{"formula": "CdZnTe₂", "sg": "I4̄2d", "xc": "Meep, on r2SCAN with the gap of HSE06", "wire grid's extinction ratio at 365 nm [dB]": 13.6, "wire grid's transmittance at 365 nm [%]": 76}
{"formula": "Ag₇Te₃S", "sg": "R3m", "xc": "Meep, on r2SCAN+rVV10", "wire grid's extinction ratio at 365 nm [dB]": 23.0, "wire grid's transmittance at 365 nm [%]": 68}